We ran PET-MAD-S 1.6 (machine-learned potential) on O1 Se1 Tl1 Y1 in #25 (ε_biax = +0.8% in the (010) plane) (remark: doubtful: it relaxed to a cell whose proportions differ from the given one's by over 8%) and found that its strain-induced change in total energy is 0.917 meV/atom and its average in-plane stress (σxx + σyy)/2 (tensile > 0) is 0.529 GPa.
When MgMn3S4 in P-4m2 is calculated with DFT-PBE, the net spin moment is 0.0 Bohr magnetons per atom.
When an isolated sheet of ordered W0.5Mo0.5O3 is calculated with DFT-PBE, the lattice parameter a is 3.724 Å, the unit-cell parameter b is 3.851 Å, the mean nearest-neighbour (NN) spacing is 1.786 Å, the separation of the outermost nuclei along the surface normal is 6.440 Å, the shortest Mo nearest-neighbour distance is 1.679 Å and the maximum distance from Mo to its first-shell neighbors is 2.109 Å.
When Nb1 O6 Sr2 Zr1 in #123 (at p = 8 GPa) is calculated with DFT (r2SCAN), the cell volume per atom is 13 Å3/atom.